First-principles data

Task: estimate the r²SCAN result for Na3RhTi2S6 (C2/m).
Answer: mean Bader charge (Na) 0.85 e, mean Bader charge (Rh) 0.63 e, mean Bader charge (Ti) 1.74 e and mean Bader charge (S) -1.11 e